{"compound": "CH3CH2OH* + I* → CH3CH2O* + HI* over Mo(110) at an I precoverage of 5.3 per nm²", "system": "slab area 1.12 × 10⁻¹⁴ cm² per cell", "method": "rev-vdW-DF2", "remark": "the layer rearranges into a higher form than its reference, and a lower one may exist", "O-H distance in the transition state (breaking bond) [Å]": 2.21, "H-I distance in the transition state (forming bond) [Å]": 1.66, "magnitude of the transition state's imaginary frequency (rigid slab) [cm-1]": 271, "net Bader charge on the adsorbate in the transition state [e]": -0.62, "zero-point correction to the forward barrier [eV]": -0.15}
{"compound": "(V_O + S) complex near the SiO2/4H-SiC interface, polar faces", "system": "in a-SiO2 0.7 Å from interface 2, the C-face 4H-SiC(000-1)/a-SiO2 interface", "method": "HSE06", "remark": "one site in one model; this method missed its lab check", "isotropic C-13 hyperfine coupling of the atom with the most spin (charge state -1) [MHz]": 209.2}
{"compound": "monoclinic hafnium oxide", "space_group": "P21/c, no. 14", "system": "complex of a Ba substitutional on Hf and a F substitutional on O (Ba_Hf–F_O), O site, CN = 3 (Hf), d_avg = 2.08 Å, M = 1 μB (q = -2), 0 μB (q = -3)", "method": "DD-r²SCAN", "remark": "it has rearranged away from the named sites; one charge is never the lowest (negative U); the host also self-traps holes; such values missed their lab check", "emission width at 0 K (hole capture at charge -3) [eV]": 0.49}
{"compound": "Si–Si oxidation by ClO⁻(aq) in silicon modeled as the Si(SiH3)2F-SiH3 cluster", "system": "stepwise oxidation mechanism, 3 additional explicit waters, etchant concentration 1 mol/L", "method": "ωB97M-V/C-PCM//B3LYP-D4", "remark": "this method missed its lab check; rough, as its top isn't a saddle; only the oxidant's O transfer was searched, and its Cl transfer may be much faster", "Gibbs energy barrier at 25 °C (largest rise from the reactants or any minimum reached first) [kJ/mol]": 33.2, "log10 of the Eyring rate per bond in s⁻¹ (25 °C, 1 mol/L of etchant)": 7.0}
{"compound": "Si_Ta substitutional defect in amorphous Ta39Al14N47", "system": "unweighted average over sites", "method": "RPBE on r²SCAN geometries", "remark": "not checked against measurements; a learned potential made the glass; some hops don't start from their lowest state; sites were chosen for an easy hop of the host's atom", "barrier to hop into a neighbouring Ta vacancy [eV]": 0.65}
{"compound": "amorphous In-Ga-Zn-O (In:Ga:Zn = 1:4:1)", "system": "Zn atom (neighbours O at 2.02, 2.03, 2.06, 2.07 and 2.14 Å; nearest metal Ga at 2.72 Å), quenched, defect-free, sample ID 5", "method": "HSE06 ΔSCF on r²SCAN geometries", "remark": "not checked against measurements; a learned potential made the glass", "core-level Zn 2p binding-energy shift (relative to its element's mean in the defect-free film) [eV]": -0.43}
{"compound": "α-cristobalite SiO2(101) with 4.9 single silanols per nm²", "system": "reaction O-H* + Mn(MeCp)(CO)3 → O-Mn(CO)3* + MeCpH (first ligand exchange), 1.63 nm² cell", "method": "transition-state theory on ωB97M-V//r²SCAN+rVV10", "remark": "r2SCAN+rVV10 missed its lab check on barriers; a higher saddle may lie on the way; the products lie above the transition state", "log10 of the rate constant of crossing the barrier in s⁻¹ (from the adsorbed state, 100 °C)": -17.0, "log10 of the rate constant of crossing the barrier in s⁻¹ (from the adsorbed state, 200 °C)": -10.6, "log10 of the rate constant of crossing the barrier in s⁻¹ (from the adsorbed state, 300 °C)": -6.4, "log10 of the rate constant of crossing the barrier in s⁻¹ (from the adsorbed state, 400 °C)": -3.4}
{"compound": "amorphous Ga-Zn oxide (Ga:Zn = 1:2)", "system": "O atom (bonded to 4 Zn; 2.88 Å from the defect) at an O vacancy with one H 3.9 Å away (charge -1; as H on metal; the missing O was bonded to 4 Zn; the metals nearest to the vacant site are Zn at 1.6 Å, Zn at 1.8 Å, Zn at 1.9 Å, Zn at 2.1 Å and Zn at 2.9 Å)", "method": "HSE06 on r²SCAN geometries", "remark": "such values missed their lab check; a learned potential made the glass; it may ionize in a larger cell; metals trap two of the electrons, and in HSE06 such forms are almost never as stable as charge +1", "quadrupole coupling C_Q of ¹⁷O [MHz]": 2.10}
{"compound": "the aqueous oxidation of the Si-Ge bond of Si(GeH3)3-GeH3 (a cluster model of SiGe) by H2O2 with HCl", "system": "3 further explicit waters, etchant at 1 mol/L, its parts already together, one-step oxidation", "method": "LC-ωPBE-D3(BJ)/SMD//B3LYP-D4", "remark": "this method missed its lab check; the change with temperature is unreliable; ωB97M-V's barriers for Ge and SiGe are far above those from measured etch rates", "log10 of the Eyring rate per bond in s⁻¹ (80 °C, 1 mol/L of preassociated etchant)": -15.1}
{"compound": "Ga-Zn-O in the amorphous phase (Ga:Zn at. ratio 2:1)", "system": "O atom (bonded to 2 Ga and 2 Zn; 2.76 Å from the defect) at interstitial H (charge -1; as H on metal; nearest metals Ga at 1.5 Å, Zn at 2.4 Å, Ga at 2.5 Å, Ga at 2.9 Å and Ga at 3.3 Å)", "method": "r2SCAN", "remark": "such values missed their lab check; a learned potential made the glass; usually not the lowest form at this charge", "quadrupole coupling C_Q of ¹⁷O [MHz]": 2.50, "field-gradient asymmetry η": 0.82}
{"compound": "hydroxylated α-Al2O3(1-102), with 4.1 terminal OH and 4.1 bridging OH per nm²", "system": "surface O atom (bonded to 2 Al, and to C of the adsorbate; 1.3 Å below the adsorbate-free surface's top heavy atom) beside intact adsorbed acetic acid, coverage 0.82 per nm²", "method": "r²SCAN on r²SCAN+rVV10 geometries", "remark": "a bond of the surface opens", "Bader charge of O (ground state) [e]": -1.42, "Bader charge of O (with the core hole, counting its charge) [e]": -0.83}
{"compound": "ligand dissociation Al(acac)(CH3)2* → Al(acac)(CH3)* + CH3* on the Rh(100) surface", "system": "acac: acetylacetonate", "method": "harmonic transition-state theory on rev-vdW-DF2", "remark": "this method missed its lab check on barriers", "log10 of the forward rate constant in s⁻¹ (200 °C)": 11.7, "log10 of the forward rate constant in s⁻¹ (300 °C)": 11.8, "log10 of the forward rate constant in s⁻¹ (400 °C)": 11.9, "log10 of the backward rate constant in s⁻¹ (300 °C, per site at unit coverages)": 5.5, "log10 of the reaction probability per collision from the gas (300 °C)": 0.0}
{"compound": "Ru(C2H4)Cl3 adsorbed on the Al/Ru termination of RuAl(110)", "method": "rev-vdW-DF2", "shortest bond from adsorbate Ru to surface Al [Å]": 2.31, "shortest bond from adsorbate Ru to surface Ru [Å]": 3.06, "shortest bond from adsorbate C to surface Ru [Å]": 2.19, "shortest bond from adsorbate Cl to surface Ru [Å]": 2.38, "Ru-C bond length within the adsorbate [Å]": 2.26, "C-C bond length within the adsorbate [Å]": 1.45}
{"compound": "Ir(111) covered by a quarter monolayer of fcc-hollow O in a (2×2) structure", "system": "band of the C-C stretch of CH bonded to two C and Ru (mixed with the bend of CH bonded to two C and Ru; the 2nd highest in wavenumber of 4 such; 5 modes per cell) at the reacting site after the step Ru(EtCp)2 → C14H17Ru* + H* (Ru(EtCp)2 dissociates at a C-H bond of an ethyl's CH3), computational cell 1.0 nm² in area", "method": "PBEsol", "remark": "the product may have lower forms", "mean length of the stretching bonds [Å]": 1.434}
{"compound": "zincblende gallium arsenide", "space_group": "F-43m, no. 216", "system": "complex of a Cu substitutional on Ga and a Si substitutional on Ga (Cu_Ga–Si_Ga), charge -1, Cs symmetry, local vibrational mode: the highest of 3", "method": "r2SCAN", "share of the mode's kinetic energy (on the defect's Si)": 0.82, "share of the mode's kinetic energy (on an As 2.37 Å from the defect's Si)": 0.11, "share of the mode's kinetic energy (on an As 2.40 Å from the defect's Si)": 0.04, "angle of the motion from a ⟨111⟩ direction (for the defect's Si) [degrees]": 17}
{"compound": "amorphous In-Ga-Zn-O (In:Ga:Zn = 3:2:1)", "system": "In atom (bonded to 6 O at 2.07 to 2.41 Å), quenched, defect-free, sample ID 8", "method": "HSE06 on r²SCAN geometries", "remark": "such values missed their lab check, which had only other elements; a learned potential made the glass; the sign means little, as η is near 1", "quadrupole coupling C_Q of ¹¹⁵In [MHz]": -214}
{"compound": "Ga-Zn-O in the amorphous phase (Ga:Zn at. ratio 1:5)", "system": "O atom (bonded to 1 Ga and 3 Zn; 2.72 Å from the defect) at an O vacancy holding one H (charge +1; as H on metal; the missing O was bonded to 1 Ga and 2 Zn; nearest metals Zn at 1.7 Å, Zn at 1.9 Å, Ga at 2.4 Å, Zn at 2.8 Å and Zn at 2.8 Å)", "method": "LAK on r²SCAN geometries", "remark": "such values missed their lab check; a learned potential made the glass", "quadrupole coupling C_Q of ¹⁷O [MHz]": -2.55}
{"compound": "tantalum nitride (TaN)", "space_group": "P-62m, no. 189", "system": "Na substitutional on Ta (Na_Ta), most favorable crystallographically distinct site", "method": "r2SCAN", "remark": "not checked against measurements; may not be converged with the cell's size", "solution energy (against bulk Na and bulk Ta) [eV]": 1.93}
{"compound": "O-adsorbed Nb(110) (θ = 19.6 O/nm², initially adsorbate-free surface)", "system": "reaction 1/2 O2(g) → O(surface), periodic surface cell, 0.92 nm² in area", "method": "r²SCAN+rVV10", "remark": "this method missed its lab check; a rebuilt layer, which a real surface needn't reach", "mean reaction energy (from zero up to this coverage) [eV]": -4.84, "mean reaction energy (from 13.0 per nm² up to this coverage) [eV]": -4.85}
{"compound": "the gas-phase ion-pair formation e⁻ + PCl2(NiPr2) → PCl(NiPr2)⁺ + Cl⁻ + e⁻", "method": "PBE0-D3(BJ)//ωB97X-D3(BJ)", "remark": "not checked against measurements", "thermochemical threshold energy at 0 K [eV]": 6.39}
{"compound": "In-Zn-O in the amorphous phase (In:Zn at. ratio 1:3)", "system": "Zn atom (bonded to 4 O; 3.86 Å from the defect) at an O vacancy holding one H (charge -1; as H on metal; the missing O was bonded to 1 In and 3 Zn; nearest metals Zn at 1.9 Å, Zn at 2.0 Å, Zn at 2.1 Å, In at 2.2 Å and Zn at 3.1 Å)", "method": "r2SCAN", "remark": "such values missed their lab check; a learned potential made the glass; it may ionize in a larger cell; metals trap two of the electrons, and in HSE06 such forms are almost never as stable as charge +1", "quadrupole coupling C_Q of ⁶⁷Zn [MHz]": 20.0, "field-gradient asymmetry η": 0.68}
{"compound": "hexagonal lanthanum oxide", "space_group": "P-3m1, no. 164", "system": "complex of a N substitutional on O and a Sr substitutional on La (N_O–Sr_La), charge +3, spin 1/2, on the O site with 4 La at a mean 2.39 Å, about C1 symmetry, nucleus: La with 6 O at 2.36 to 2.60 Å and 1 N at 2.68 Å, 2.68 Å from the atom with the most spin, mean of 2 alike", "method": "r²SCAN on HSE06 geometries", "remark": "the isotropic part lacks core polarization", "isotropic ¹³⁹La hyperfine coupling a [MHz]": -12.3, "axial ¹³⁹La hyperfine coupling b (A∥ = a + 2b) [MHz]": 1.25}
{"compound": "V adatom on W(110)", "method": "PBEsol", "remark": "the same calculation in r2SCAN+rVV10 missed its lab check on metal adatoms; functionals disagree on its spin", "adsorption energy from the free atom (negative if bound) [eV]": -5.399}
{"compound": "gaseous GeHMe", "system": "name: hydrido(methyl)germanium", "method": "binary-encounter-Bethe (BEB) theory on Hartree-Fock orbitals with an ωB97M-V threshold", "remark": "this method missed its lab check", "peak total electron-impact ionization cross section [Å²]": 7.50}
{"compound": "MFM capacitor at 0 V (ferroelectric: tetragonal P4mm PbZr0.5Ti0.5O3 (001), both electrodes: V (001))", "system": "16 cation planes thick, ending in (Zr,Ti)O2 below and PbO above, ordered alloy, bcc V strained to fit the film, single domain", "method": "PBEsol on r²SCAN+rVV10 geometries", "remark": "not checked against measurements; the electrode is strained by up to 5.3%; a band edge is near the Fermi level in r2SCAN+rVV10, so carriers may spill into the film; an interface reacted; carriers spilled into the film in r2SCAN+rVV10, so barriers and fields reflect a pinned band edge, not the interface", "difference between the polarities in the two interfaces' mean electron barrier (polarized up minus down) [eV]": -0.08}
{"compound": "the gas-phase protolysis Ti(OH)3Br + H2O → Ti(OH)4 + HBr", "method": "PW6B95-D3(BJ)//ωB97X-D3(BJ)", "remark": "the same calculation in ωB97M-V missed its lab check on activation energies; the saddle lies below the separated products", "activation enthalpy at 298 K (from separated reactants, singlet path) [kJ/mol]": 18.2}
{"compound": "niobium phosphide (NbP)", "space_group": "I41md, no. 109", "system": "freestanding nanowire (growth direction [110], diameter 1.58 nm), 58 atoms per unit cell, composition Nb29P29", "method": "RPBE on rescaled r²SCAN geometries", "remark": "not checked against measurements; partly reconstructed from the ideal cut", "excess energy over the bulk crystal (0 K) [eV/atom]": 0.498, "excess energy per nominal surface area (0 K) [J/m²]": 1.94}
{"compound": "tetragonal lead titanate", "system": "Pd substitutional on Ti (Pd_Ti)", "method": "DD-RSH-CAM", "distance from the Pd atom to its nearest neighbour, O (charge 0) [Å]": 1.90, "displacement of the Pd atom from the lattice site (charge 0) [Å]": 0.34, "distance from the Pd atom to its nearest neighbour, O (charge -1) [Å]": 2.01, "displacement of the Pd atom from the lattice site (charge -1) [Å]": 0.18, "distance from the Pd atom to its nearest neighbour, O (charge -2) [Å]": 2.02, "displacement of the Pd atom from the lattice site (charge -2) [Å]": 0.25}
{"compound": "rearranged form of fluorinated β-Ga2O3(010), with terminal F and bridging F", "system": "recoil ejection of O from the surface, momentum imparted along the outward normal to O lying 1.75 Å below the uppermost atom and held to the surface by 3 O-Ga bonds, 1.37 nm² surface cell at 0 K", "method": "r2SCAN", "remark": "not checked against measurements", "frozen-atom removal energy (to take neutral O far away with every atom frozen) [eV]": 7.98}
{"compound": "ZrCl3 on the Al-terminated (110) surface of D0₂₃ ZrAl3", "method": "detailed balance with unit sticking on optB88-vdW//rev-vdW-DF2", "remark": "the same calculation in rev-vdW-DF2 missed its lab check on binding energies", "log10 of the desorption rate constant in s⁻¹ (200 °C)": -12.4, "log10 of the desorption rate constant in s⁻¹ (300 °C)": -7.2, "log10 of the desorption rate constant in s⁻¹ (400 °C)": -3.6}
{"compound": "bixbyite In2O3", "space_group": "Ia-3", "system": "Be on In's site, charge 0, spin 1/2, on the In site with 6 O at a mean 2.19 Å, about C1 symmetry, nucleus: In with 6 O at 2.11 to 2.25 Å, 2.25 Å from the atom with the most spin", "method": "HSE06", "remark": "a lower, rearranged state exists", "quadrupole coupling eQVzz/h of ¹¹⁵In [MHz]": 162, "field-gradient asymmetry η": 0.36, "net spin on the atom (in its Voronoi cell) [electrons]": -0.005, "net s spin on the atom (in its PAW sphere) [electrons]": -0.003, "net p spin on the atom (in its PAW sphere) [electrons]": -0.005, "net d spin on the atom (in its PAW sphere) [electrons]": -0.001}
{"compound": "surface-hydroxylated m-ZrO2(-111) (4.5 OH_br/nm²)", "system": "F atom (in ClF; bonded to Cl) of reacted ClF3 (split into ClF (on O) and 2 × F (on Zr)), θ = 0.75 nm⁻²", "method": "PBEsol ΔSCF on r²SCAN+rVV10 geometries", "remark": "not checked against measurements; other products may be lower", "core-level F 1s binding-energy shift (relative to F bonded to Cl in gaseous ClF3, a mean over 3 such atoms) [eV]": -4.97}